Crystal & Space group & System & Method & Remark & Result \\
\hline
amorphous In-Ga-Zn-O (In:Ga:Zn = 1:2:1) & - & H atom (neighbours Zn at 1.76 Å (which has 3 O), In at 1.99 Å (5 O); nearest O at 2.75 and 2.79 Å) at an O vacancy holding two H (charge +2; as one H on metal and a hydroxyl; the missing O was bonded to 2 In, 1 Ga and 1 Zn; nearest metals Zn at 2.0 Å, In at 2.2 Å, In at 2.3 Å, Ga at 2.5 Å and In at 3.4 Å) & LAK on r²SCAN geometries & such values missed their lab check, which had only other elements; a learned potential made the glass; the sign means little, as η is near 1 & C_Q(²H) 0.035 MHz; quadrupole asymmetry parameter η 0.97 \\
diamond (C) & - & Al$_{C}$-C$_{i}$ associate, charge 0, spin 1/2, about C1 symmetry, nucleus: Al with 5 C at 1.79 to 2.24 Å, part of the defect, 4.11 Å from the atom with the most spin & PBEsol on HSE06 geometries & - & aluminum-27 nuclear quadrupole coupling eQV_zz/h 25.9 MHz; spin density integrated over the atom's Voronoi cell 0.004 electrons \\
Al & Fm$\bar{3}$m & Ge randomly substituted for Al, 25.0 for every 100 atomic sites of the perfect crystal & r²SCAN on PBEsol geometries & - & approximate percentage of the projected density of states at E$_F$ on Al atoms 56 %; approximate percentage of the projected density of states at E$_F$ on Ge atoms 44 % \\
single Pd adatom on bare CoSi2(111), ending in a Si-Co-Si trilayer & - & - & rev-vdW-DF2 & the same calculation in r2SCAN+rVV10 missed its lab check on metal adatoms & adatom binding energy relative to the free atom (negative = bound) -4.874 eV \\
RhSi & Pnma & vacancy-assisted Ru migration, at a Rh lattice site with a paired Rh vacancy, cell axes ordered b < a < c, rich limits bounded by the pure elements or by spontaneously forming vacancies, no competing compounds included & optB86b-vdW on r²SCAN geometries & the same calculation in r2SCAN missed its lab check; diffusion in real samples may be far faster & activation energy of diffusion with equilibrium vacancies, Rh-rich 5.41 eV; activation energy of diffusion with equilibrium vacancies, Si-rich 3.84 eV \\
TiSi2 & Fddd & randomly placed Zr atoms on Ti sites, 24.8 per 100 lattice sites, or 74% of the Ti sites & DFT (PBEsol) & - & RMS atomic displacement from lattice sites 0.06 angstrom; greatest principal strain in any simulation cell with respect to the perfect crystal of equal volume, uncertain by ≤2 points 0.7 % \\
NZr & Fm$\bar{3}$m & Br$_{i}$, Br pushes one N aside and takes its lattice position, HBr/H$_2$ atmosphere at 1 bar of each gas, barring compound formation & RPBE on rescaled r²SCAN geometries & not checked against measurements; the small cell strains the interstitial, raising its energy & log₁₀ c$_{eq}$ (dissolved Br atoms per host atom, T = 100 °C) -133.2; log₁₀ c$_{eq}$ (dissolved Br atoms per host atom, T = 400 °C) -76.1; log₁₀ c$_{eq}$ (dissolved Br atoms per host atom, T = 800 °C) -49.5 \\
CrF$_3$ bulk phase & R-3c & etch reaction CrF3(s) + 3 Hhfac(g) → Cr(hfac)3(g) + 3 HF(g) & r²SCAN+rVV10 & - & overall reaction energy per removed atom 0.91 eV \\